1. molybdite (MoO3), W interstitial: r2SCAN+rVV10 (remark: this charge state isn't settled) QTAIM charge of the W atom with the defect in the +6 charge state 3.11 e, QTAIM charge of the W atom with the defect in the +5 charge state 3.11 e, QTAIM charge of the W atom with the defect in the +4 charge state 3.10 e, QTAIM charge of the W atom with the defect in the +3 charge state 3.03 e, QTAIM charge of the W atom with the defect in the 0 charge state 2.55 e
2. GaAlSb2 (space group P-4m2), W on Al's site, an ordered alloy: r2SCAN+rVV10 QTAIM charge of the W atom with the defect in the +1 charge state 0.57 e, QTAIM charge of the W atom with the defect in the -1 charge state 0.40 e